DFT results

| Crystal | Symmetry | Theory | Calculated band-gap energy [eV] |
|---|---|---|---|
| InAl2P2As | I-4m2 | GW (G0W0@PBE) | 2.13 |